DFT results

[PET-OMat-S (machine-learned potential)] Fe1 Lu1 Si1 (P-62m): volume = 16.7 Å³ per atom
[DFT-PBEsol] C2 Hf1 V2 (R-3m), -3% strain applied along the [11-20] axis: theoretical energy band gap = 0.00 eV
[SevenNet-l3i5 (machine-learned potential)] Ca1 Ga2 Sb1 (P4/mmm): volume = 23.9 Å³ per atom
[HSEsol] Fe1 Hf1 Li1 O6 Sn1 (R3), keeping the LiFeHfTiO6 lattice: total magnetic moment per atom = 0.50 μB per atom
[DD-r2SCANH] Ba1 Bi2 Hf1 O6 (R3), [0001]–[1-100] shear strain: +2.25%: theoretical direct band gap = 4.647 eV
[DFT-PBEsol] Li1 Lu1 Ni1 Sn1 (F-43m) (remark: without LO-TO splitting): maximum zone-center phonon frequency (no LO-TO splitting) = 403 1/cm
[rVV10] Br4 C1 N2 S3 (Pna21), under 3 GPa: reciprocal of the direction-averaged inverse hole effective mass = 2.016 m_0
[MS0] Fe1 Pt5 Zn4 (P4/mmm) (remark: doubtful: it includes the strain energy of another functional's geometry): heat of formation = -0.52 eV atom⁻¹
[DFT-r2SCAN] Ag5 Cu3 (Amm2), -0.8% strain applied along the [010] axis: near-Fermi-level density of states (DOS, window half-width ≈ 0.2 eV) = 0.258 states/eV per atom, uniaxial stress (tension positive) = -0.760 GPa
[DFT-HSE06] Ba1 Cu1 Sb1 (P63/mmc), +1% isotropic strain within the (10-10) plane (remark: doubtful: so small a gap may close between the k-points): theoretical energy band gap = 0.07 eV
[DFT-PBEsol] Ba1 Ca1 Sb1 (P4/nmm): min. optical phonon freq. at Γ (imag. as negative) = 44.29 1/cm
[HISS] C10 F22 (P-1): theoretical energy band gap = 8.55 eV
[HSE03] Al4 Co2 Ni1 Ru1 (P4/mmm): total magnetic moment per atom = 0.21 μB per atom
[DFT (LDA)] Se1 Sn1 Te1 (P3m1): near-Fermi-level density of states (DOS, window half-width ≈ 0.4 eV) = 0.356 states/eV per atom
[MACE-MPA-0 (machine-learned potential)] Al1 Co1 N1 O1 (Pmc21) (remark: not the ground state): Hill shear modulus = 42.82 GPa, VRH-averaged elastic modulus E = 115.0 GPa, Poisson's ratio (Voigt–Reuss–Hill average) = 0.343, polycrystalline P-wave velocity = 6.531 km s⁻¹, v_t (polycrystal) = 3.191 km s⁻¹, θ_D from elastic constants = 473.6 K
[DFT-HSE06] In1 Mo3 O9 (P6mm): theoretical energy band gap = 0.00 eV